First-principles data

GGA-PBEsol gives Zn2SSe in Pmc21, No. 26 a formation energy of -0.74 eV per atom. HSE predicts that CuAl2PS2 in I-4m2, No. 119 (remark: doubtful: it includes the strain energy of another functional's geometry) has a formation energy of -0.87 eV per atom. vdW-DF-cx gives Ti2NbTa3N6 (titanium niobium tantalum nitride) in R3, No. 146 (remark: doubtful: it includes the strain energy of another functional's geometry) a formation energy of -1.33 eV per atom. GGA-PBEsol gives Pt6In2N (platinum indium nitride) in Fm-3m, No. 225 a formation energy of 0.06 eV per atom. GGA-PBEsol gives WCrN (tungsten chromium nitride) in P4/nmm, No. 129 a formation energy of -0.28 eV per atom. SevenNet-l3i5 (machine-learned potential) predicts that Mn4GaC (manganese gallium carbide) in I422, No. 97 (remark: not the ground state; doubtful: it relaxed to a cell whose proportions differ from the given one's by over 8%) has a formation energy of 0.23 eV per atom. r2SCAN+SOC gives Hf2N (hafnium nitride) in I41/amd, No. 141 a formation energy of -1.32 eV per atom. GGA-PBEsol gives intermetallic Sc5RuAl4 in P4/mmm, No. 123 a formation energy of -0.52 eV per atom.